Calculated properties

crystal & space group & case & method & remark & result & experiment \\
\hline
GaTiO3 & C2/m & - & r2SCAN+U & - & net magnetic moment 0.0 μB/atom & - \\
LiPb4MnTa5S11 & R3m, rhombohedral & - & r2SCAN+rVV10 & - & volume 20 Å³/atom & - \\
Zn2GeO3 & R3c, rhombohedral & - & r2SCAN meta-GGA & - & net magnetic moment 0.0 μB/atom & - \\
Zn4As2Se & P-4m2, tetragonal & - & r2SCAN+rVV10 & - & formation energy -0.4 eV/atom & - \\
Li3Be2As2Cl & I4/mmm, tetragonal & - & r2SCAN meta-GGA & - & calculated band gap 1.7 eV & - \\
Ag2GaBO4 & P42/mcm & - & r2SCAN meta-GGA & - & density 6.24 g/cm³; energy above competing phases 121 meV/atom; cohesive energy 4.70 eV/atom & - \\
Li5NiN2 & P-3m1, trigonal & - & DFT (PBEsol) & - & volume 11 Å³/atom & - \\
NaFe5O8 & P-3c1, trigonal & - & r2SCAN+U & - & shear modulus 60 GPa; Young's modulus 153 GPa & - \\
Y2MnRh4B4 & Fmmm & double counting: fixed, bands: r2scan, kelvin: 600 & r2SCAN+DMFT at 600 K with a fixed double counting, paramagnetic & - & paramagnet's gap by DMFT 0.0 eV; paramagnet's largest lasting local moment along one axis by DMFT 1.13 μB; largest instantaneous local moment along one axis by DMFT 2.14 μB & - \\
TmB12C2(010) surface & Imma, orthorhombic & - & r2SCAN meta-GGA & - & work function 3.8 eV & - \\
NbSe5 & Cmcm & - & r2SCAN+rVV10 & - & density 5.42 g/cm³; energy above competing phases 61 meV/atom; cohesive energy 3.86 eV/atom; states at Fermi level 0.24 per eV per atom & - \\
Ag3VO4 & P213 & - & r2SCAN meta-GGA & - & formation energy -1.2 eV/atom & - \\
Sr3FeN3 & P21/c, monoclinic & - & r2SCAN meta-GGA & the magnetic order is undecided & largest atomic moment 1.76 μB; magnetisation 0.18 T; lead of parallel spins over the best other order 0.5 meV per magnetic atom & - \\
Al2MoO6 & P21/c, monoclinic & - & r2SCAN meta-GGA & - & formation energy -2.7 eV/atom & - \\
CuMgV2O6 & P21/c, monoclinic & - & r2SCAN+U & - & volume 11 Å³/atom & - \\
AlVO(BO3) & Pnma, orthorhombic & - & r2SCAN+U & - & density 3.93 g/cm³; energy above competing phases 36 meV/atom & - \\
tellurium dioxide & P212121, orthorhombic & - & r2SCAN+rVV10 & - & shear modulus 24 GPa; Young's modulus 62 GPa & TeO2 (P41212): Young's modulus 45 GPa; TeO2 (tetragonal, P41212): shear modulus 18.99 GPa (298 K, Hill average from single-crystal constants, ultrasonic pulse) \\
Be7Mn2O11 & P21 & - & HSE06 hybrid DFT & - & formation energy -2.4 eV/atom & - \\
Hf2FeC2 & I4/mmm, tetragonal & - & r2SCAN meta-GGA & the magnetic order is undecided & net magnetic moment 0.4 μB/atom & - \\
Al2WTe4 & P422, tetragonal & - & r2SCAN+rVV10 & - & largest atomic moment 0.67 μB; magnetisation 0.00 T; lead of parallel spins over the best other order -43.1 meV per magnetic atom & - \\
HoMnPS & Pnma, orthorhombic & - & r2SCAN+rVV10 & - & density 5.42 g/cm³; energy above competing phases 63 meV/atom & - \\
AlTiTaO6 & P321, trigonal & - & r2SCAN meta-GGA & - & formation energy -3.2 eV/atom & - \\
Sc2InN3 & Cmc21, orthorhombic & - & r2SCAN meta-GGA & - & density 4.67 g/cm³; energy above competing phases 184 meV/atom; cohesive energy 5.44 eV/atom & - \\
Mg3MoN4(201) surface & C2/m, monoclinic & - & r2SCAN meta-GGA & may be polar & surface energy 1.3 J/m2 & - \\
SrHgHf2O6 & Cmcm, orthorhombic & - & r2SCAN meta-GGA & - & formation energy -3.0 eV/atom & - \\
NiFe2Se3 & Pmmn, orthorhombic & - & r2SCAN+rVV10 & - & formation energy -0.4 eV/atom & - \\
CuCoIn2Se5 & P1 & - & r2SCAN+rVV10 & - & density 5.95 g/cm³; energy above competing phases 54 meV/atom; cohesive energy 3.58 eV/atom; states at Fermi level 0.22 per eV per atom & - \\
Ra3SrV2W2O12 & R-3, rhombohedral & - & HSE06 hybrid DFT & - & largest atomic moment 1.99 μB; magnetisation 0.00 T; lead of parallel spins over the best other order -85 meV per magnetic atom & - \\
VZnC & P4/mmm, tetragonal & - & r2SCAN meta-GGA & - & density 6.25 g/cm³; energy above competing phases 387 meV/atom; cohesive energy 4.60 eV/atom; states at Fermi level 0.42 per eV per atom & - \\
CaIrAs & P213, cubic & - & r2SCAN+rVV10 & - & shear modulus 20 GPa; Young's modulus 55 GPa & - \\
PaIr3B2 & P4/mmm, tetragonal & - & r2SCAN meta-GGA & - & formation energy -0.3 eV/atom & - \\
Ta2MoC2 & P4mm & - & r2SCAN meta-GGA & - & volume 12 Å³/atom & - \\